At the r²SCAN level, Hf<sub>2</sub>N<sub>2</sub>Se (P6<sub>3</sub>/mmc, hexagonal) shows a calculated E<sub>gap</sub> of 0.95 eV.
At the LAK level, Mg<sub>2</sub>Hg<sub>4</sub>Te<sub>3</sub>Se<sub>3</sub> (P1, triclinic) shows a calculated E<sub>gap</sub> of 0.56 eV.
According to r²SCAN, BaRh<sub>2</sub>Ga<sub>3</sub> (P6/mmm, hexagonal) has a calculated E<sub>gap</sub> of 0.00 eV.
According to HSE06, MnFe<sub>2</sub>Ge<sub>3</sub> (Cmmm, orthorhombic) has a calculated E<sub>gap</sub> of 0.00 eV.
According to SCAN+rVV10, K2ScCl5 (P4/mmm) has a calculated E<sub>gap</sub> of 3.69 eV.
According to HSE06, Li2Cd2PSb (R3m) has a calculated E<sub>gap</sub> of 0.40 eV.
According to rVV10, Co<sub>5</sub>Pt (Cmmm, orthorhombic) has a calculated E<sub>gap</sub> of 0.00 eV.
At the HSE12 level, SbInSe2Te (Cm) shows a calculated E<sub>gap</sub> of 0.47 eV.
At the LDA level, MgTlO6I (P312) (at 16 GPa) shows a calculated E<sub>gap</sub> of 1.08 eV.
According to WC, Ca<sub>2</sub>Cu<sub>2</sub>SiGe (P-6m2, hexagonal) (on the lattice of Ca2Zn2SiGe) has a calculated E<sub>gap</sub> of 0.00 eV.
According to HSE06@PBE, BaZnAsF (P4/nmm, tetragonal) has a calculated E<sub>gap</sub> of 0.96 eV.
At the vdW-DF-cx level, TiPtNiZn (I-4m2) (-2.25% uniaxial strain along [100], other dimensions held) shows a calculated E<sub>gap</sub> of 0.00 eV.
At the SCAN level, HfTiO4 (I41md) (+3.6% uniaxial strain along [001], other dimensions held) shows a calculated E<sub>gap</sub> of 2.70 eV. Experiment gives HfTiO4 (orthorhombic, Pbcn) an optical gap of 3.42 eV (film, annealed, indirect allowed transition, XPS Hf:Ti 0.38:0.62, optical absorption).
At the PBEsol level, CaLa2TiO6 (R3) shows a calculated E<sub>gap</sub> of 3.50 eV.
At the HSE06 level, SrCdSn2O6 (R3) shows a calculated E<sub>gap</sub> of 2.89 eV.
According to DD-RSH-CAM, BiO2 (C2/c) has a calculated E<sub>gap</sub> of 2.87 eV. In experiments on it, the optical gap is 2.0 eV (monoclinic, powder, UV-Vis diffuse reflectance).